Relaxed structures from a DFT study of the aqueous cleavage of the Zr-O bond of ZrF3-OSi(OH)3 (a cluster model of a silicate of Zr) by HF; 3 further explicit waters

They can include metastable forms and fragments. Learned potentials proposed many of the starting structures.

The reactants' complex (4 F, 10 H, 7 O, 1 Si and 1 Zr atoms, singlet), relaxed in B3LYP-D4 in a continuum of water:
23
pbc="F F F"
O 1.569 -1.438 1.43
Si 1.409 -1.376 -0.196
O 2.51 -0.376 -0.918
O 1.717 -2.873 -0.783
O -0.014 -0.754 -0.626
Zr -1.116 0.788 -1.312
F -1.474 2.668 -1.867
F -2.744 0.445 -0.189
F -1.872 -0.052 -2.924
F -0.157 0.293 2.666
O -2.312 -0.58 2.238
O 0.87 1.247 -2.315
O -0.265 1.882 0.504
H 1.022 -0.815 1.954
H 3.454 -0.591 -0.932
H 1.335 -3.639 -0.329
H -1.141 -0.135 2.495
H -2.293 -1.55 2.181
H -2.557 -0.255 1.336
H 1.134 2.151 -2.548
H 1.659 0.784 -1.937
H -0.557 2.783 0.715
H -0.175 1.397 1.358

The products' complex (4 F, 10 H, 7 O, 1 Si and 1 Zr atoms, singlet), relaxed in B3LYP-D4 in a continuum of water:
23
pbc="F F F"
O 1.417 0.706 1.799
Si -0.05 1.395 1.942
O -0.203 2.062 3.423
O -1.131 0.163 1.698
O -0.329 2.638 0.934
Zr 0.641 -2.169 -1.326
F 1.59 -2.011 -3.045
F -0.922 -3.179 -2.009
F 1.722 -0.731 -0.413
F 1.684 -3.709 -0.681
O 0.198 2.118 -1.69
O -0.422 -2.194 0.677
O -0.651 -0.402 -1.793
H 1.595 0.16 0.999
H -0.146 1.492 4.204
H -2.072 0.374 1.595
H -0.153 2.504 -0.029
H -0.221 2.716 -2.331
H 1.15 2.17 -1.876
H -0.735 -1.338 1.081
H -1.096 -2.867 0.863
H -1.512 -0.451 -2.235
H -0.354 0.552 -1.785

An intermediate (4 F, 10 H, 7 O, 1 Si and 1 Zr atoms, singlet), relaxed in B3LYP-D4 in a continuum of water:
23
pbc="F F F"
O -0.272 2.571 -2.063
Si 0.433 1.397 -1.171
O 1.763 0.783 -1.932
O 0.823 2.124 0.262
O -0.465 0.126 -0.819
Zr -0.621 -1.868 -0.384
F 0.623 -1.581 1.255
F -0.17 -3.812 -0.25
F -2.185 -1.706 0.863
F -1.796 -2.223 -1.955
O 1.257 -1.882 -1.685
O -2.181 0.491 2.484
O 0.34 0.671 2.385
H -0.463 2.409 -2.999
H 2.458 1.352 -2.294
H 1.261 2.989 0.289
H -2.537 0.294 3.365
H 0.554 1.317 1.639
H 1.674 -1.009 -1.88
H -0.698 0.661 2.491
H -2.317 -0.325 1.952
H 1.966 -2.533 -1.567
H 0.553 -0.246 2.013

An intermediate (4 F, 10 H, 7 O, 1 Si and 1 Zr atoms, singlet), relaxed in B3LYP-D4 in a continuum of water:
23
pbc="F F F"
O -2.864 0.844 -0.662
Si -1.309 1.225 -0.937
O -0.718 2.336 0.087
O -1.161 1.834 -2.441
O -0.412 -0.181 -0.771
Zr -0.601 -2.056 0.542
F -1.39 -3.075 -0.942
F 1.289 -2.349 -0.033
F -2.335 -1.161 1.035
F -0.695 -3.438 1.928
O 2.168 -0.022 -1.157
O 1.613 1.414 1.142
O 0.345 -0.717 2.103
H -3.003 0.159 0.026
H 0.14 2.134 0.535
H -1.576 1.367 -3.182
H 2.584 0.139 -2.019
H 0.557 -0.088 -1.046
H 2.081 1.049 0.359
H 2.348 -0.953 -0.928
H 2.267 1.91 1.658
H -0.176 -0.47 2.885
H 0.848 0.099 1.817

An intermediate (4 F, 10 H, 7 O, 1 Si and 1 Zr atoms, singlet), relaxed in B3LYP-D4 in a continuum of water:
23
pbc="F F F"
O 1.042 1.961 -0.821
Si 1.674 0.604 -0.167
O 1.182 0.438 1.44
O 3.291 0.753 -0.229
O 1.011 -0.671 -0.857
Zr -0.094 -2.377 -0.655
F -0.159 -2.976 -2.517
F -1.488 -3.527 0.169
F 1.397 -3.534 -0.087
F -0.006 -1.625 1.548
O -1.706 1.617 -0.949
O -1.846 -1.007 -0.857
O -1.663 1.632 1.897
H 1.413 2.833 -0.614
H 1.677 0.818 2.185
H 3.86 0.06 0.141
H 0.514 -0.726 1.638
H -0.772 1.902 -1.064
H -2.226 2.091 -1.615
H -2.733 -1.249 -0.548
H -1.807 -0.006 -0.935
H -1.81 1.69 0.932
H -0.753 1.299 1.964

An intermediate (4 F, 10 H, 7 O, 1 Si and 1 Zr atoms, singlet), relaxed in B3LYP-D4 in a continuum of water:
23
pbc="F F F"
O 2.117 1.743 0.328
Si 0.624 1.736 -0.347
O 0.591 2.947 -1.451
O -0.564 2.088 0.749
O 0.225 0.289 -0.919
Zr -0.753 -1.486 -0.788
F 0.865 -2.628 -0.995
F -0.981 -1.921 -2.717
F -1.862 -2.919 0.052
F 0.343 -1.615 1.348
O 2.605 -0.814 1.466
O -2.713 -0.469 -1.567
O -1.912 -0.27 0.909
H 3.214 -1.348 0.926
H 1.33 3.03 -2.072
H 1.327 -1.305 1.407
H -0.515 2.883 1.299
H -2.761 -0.242 -2.51
H 2.397 0.915 0.77
H 2.961 -0.836 2.371
H -3.108 0.265 -1.071
H -1.542 0.638 1.026
H -1.889 -0.682 1.787
